Computed values

Formula; System; Functional; Remark; Average per-bond S–Al ICOHP of introduced sulfur (coordinated by 3 Al, at least one exceeding its height by more than 0.6 Å) [eV]; Average S-Al bond order (ICOBI) for added S bonded to 3 Al (at least one of them more than 0.6 Å above the S)
previously adsorbate-free noncrystalline Al2O3 surface in which 14.4 oxygen atoms per nm² have been exchanged for sulfur; 1.11 nm² slab cell; r2SCAN+rVV10; "a rebuilt layer, which a real surface needn't reach; from a provisional projection; one patch of a glass that a learned potential made; the slab may be too thin"; -5.12; 0.66